When the reaction SiH3OH* → SiH3* + OH* on Si-terminated tetragonal WSi2(112) is calculated with rev-vdW-DF2, the length of the breaking O-Si bond in the transition state is 1.89 Å, the modulus of the imaginary harmonic frequency of the transition structure on a rigid slab is 112 1/cm, the net atomic Bader charges summed over the adsorbate in the transition state is -0.34 e and the zero-point energy contribution to the forward activation barrier is -0.02 eV.
We ran r2SCAN+rVV10 on a shorted metal/Al₀.₆₇Sc₀.₃₃N/metal structure ((0001)-oriented wurtzite film, Hf(0001) electrodes) (8 cation planes thick, ordered alloy with zigzag chains of the rarer cation, hcp Hf strained to fit the film, single domain, at the interface that the polarization points toward) (remark: not checked against measurements; an interface reacted; the film reconstructed here) and found that its areal density of Sc(film)–Hf(electrode) contacts is 10.9 per nm², its closest Sc(film)···Hf(electrode) contact is 3.08 Å and its average contact length d_avg from scandium in the film to hafnium in the electrode is 3.11 Å.
We ran r2SCAN+rVV10 on the reaction O-H* + Ru(tmm)(CO)3 → O-Ru(CO)3(tmm·H)* (Ru(tmm)(CO)3 = tricarbonyl(trimethylenemethane)ruthenium) at a full inhibitor layer of aniline (bound by aniline → C6H6N* + H*; 1.4 per nm²) on dried amorphous SiO2, with strained, exposed Si and 1.4 free OH per nm² (1.45 nm² cell) (remark: an unconfirmed saddle; one patch of a glass that a learned potential made; the slab has a lower form) and found that its Bader atomic charge of the O atom taking part in the reaction, at the transition state is -1.48 e, its Bader atomic charge of the H atom taking part in the reaction, at the transition state is 0.60 e, its Bader atomic charge of the Ru atom taking part in the reaction, at the transition state is 0.94 e and its Bader atomic charge of the C atom taking part in the reaction, at the transition state is -0.17 e.
When an O vacancy with added H near the interface of amorphous HfO2 on amorphous InGaZnO4 (5.7 Å into the amorphous HfO2 from interface 1) is calculated with HSE06 hybrid DFT (remark: one site in one model; shallow levels aren't counted; the passivant doesn't stay bonded at the defect; includes a wider rearrangement of the stack), the lowest-formation-energy charge state across the whole amorphous InGaZnO₄ band gap is 3 e.
When a neutral C atom on Ge's site in H-covered Ge(110) (surface cell area 1.36 nm²) is calculated with r2SCAN+rVV10 (remark: this method missed its lab check), the segregation energy from the sixth atomic layer to the top atomic layer, negative if favourable is -1.57 eV, the E(layer 2) − E(layer 6) is -0.42 eV, the E_seg(6→3), negative = favourable is -0.09 eV and the E(layer 4) − E(layer 6) is -0.04 eV.
We ran GGA-PBEsol on polar orthorhombic (Pca21) HfO2 with Te on 12.5% of the cation sites (stress-free, one quasi-random Hf28Te4O64 cell) (remark: not checked against measurements) and found that its theoretical band-gap energy (counting any defect levels) is 3.3 eV.
When MoF6 adsorbed on bare Ru(0001) (coverage 0.99 per nm², intact) is calculated with r2SCAN+rVV10 (remark: this method missed its lab check; at best metastable, as a reacted form is lower in r2SCAN+rVV10), the E_slab+ads − E_slab − E_ads,free is -2.33 eV.
When a Zn atom (bonded to 3 O at 1.83 to 1.92 Å) in non-crystalline In–Ga–Zn oxide with [In]:[Ga]:[Zn] = 2:1:1 (defect-free, melt-quenched sample 1) is calculated with r2SCAN with semicore states (remark: such values missed their lab check; a learned potential made the glass), the QCC C_Q for Zn-67 is 59.4 MHz.
We ran r2SCAN meta-GGA on an O atom (bonded to 1 In and 2 Ga; 3.12 Å from the defect) at interstitial H (charge -1; as H on metal; nearest metals In at 1.9 Å, In at 2.0 Å, Zn at 2.8 Å, In at 2.9 Å and Ga at 3.2 Å) in non-crystalline In–Ga–Zn oxide with [In]:[Ga]:[Zn] = 1:4:1 (remark: such values missed their lab check; a learned potential made the glass; usually not the lowest form at this charge) and found that its ¹⁷O QCC (C_Q) is 4.42 MHz and its asymmetry ηQ of the quadrupole coupling tensor is 0.86.
We ran ωB97M-V//ωB97X-D3(BJ) on gaseous ScOCl (name: chlorooxoscandium) and found that its Sc 4s character of the excess-electron orbital in the relaxed anion is 61 %, its Sc 3d character of the excess-electron orbital in the relaxed anion is 10 %, its added-electron orbital character not attributable to occupied free-atom shells (geometry-optimized anion) is 25 % and its r_rms of the extra electron's orbital in the relaxed anion is 2.4 Å.
When the gas-phase reaction of Ni(dmap)2 with atomic hydrogen to give Ni(CH₃N(CH₃)CH₂C(CH₃)O)(dmap) and H₂ (dmap: 1-dimethylamino-2-propoxide) is calculated with ωB97X-D3(BJ), the reaction entropy ΔSr (298 K, 1 bar) is 62.6 J/(mol K) and the reaction zero-point energy change ΔE_ZPE is -15.3 kJ/mol.
We ran B2GP-PLYP-D3(BJ)//ωB97X-D3(BJ) on SiFI₃ → SiI₃ + F (gas phase) (remark: not checked against measurements) and found that its ΔE_diss(0 K) is 6.05 eV.
We ran B3LYP-D4/C-PCM on the cleavage of the Si–N bond by aqueous HF₂⁻ in the Si(OH)₃-N(CH₃)₂ cluster model of SiCN (3 additional explicit water molecules, 1 M etchant, associative mechanism) (remark: this method missed its lab check; ωB97M-V's Si-N barriers are far below those from measured etch rates) and found that its free energy rise between the two structures that determine the ωB97M-V barrier (25 °C) is 39.0 kJ/mol.
We ran HSE06-D3(BJ) on r2SCAN+rVV10 geometries on a parallel bilayer of BN midway between Ab Bc and Ab Ca stacking (with +2% biaxial strain applied, stacking notation starts at the bottom, capitals mark anions) (remark: not checked against measurements; sensitive to the layer spacing, which this method didn't relax) and found that its energy relative to Ab Bc stacking is 3.87 meV per unit cell.
When the reaction GeH4(g) + Cl* → H* + GeH3Cl(g) (exchange with a surface group; the two bonds swap partners) at a surface Ge atom on Cl-covered Ge(110) (surface cell area 1.36 nm²) is calculated with HSE06-D3(BJ)//r2SCAN+rVV10 (remark: not checked against measurements; includes the strain of a crowded layer), the adsorption energy prior to reaction, negative for binding is -0.18 eV, the energy of reaction between isolated reactants and isolated products is -0.33 eV and the reaction energy from separated reactants to adsorbed products, before desorption is 0.82 eV.
We ran B2GP-PLYP-D3(BJ)//ωB97X-D3(BJ) on the gas-phase dissociative electron attachment e⁻ + HiPr-amd → CH3CHNC(CH3)NHCH(CH3)2 + CH3⁻ (parent molecule: N,N'-diisopropylacetamidine) (remark: not checked against measurements) and found that its 0 K thermochemical threshold energy is 3.18 eV.